Simulation summary

We ran r²SCAN on NaBiB2O6 (space group R-3) and found that its splitting between the top two valence bands at the VBM is 0.20 eV, its minimum VB1–VB2 splitting over states near the VBM is 0.00 eV and its energy separation between the VBM and the opposite-spin valence band edge is 0.00 eV.